Computed values

[MACE-MPA-0 (machine-learned potential)] tetragonal Co₃Fe (space group P4/mmm) (remark: not the ground state): mean atomic volume = 11.3 Å3/atom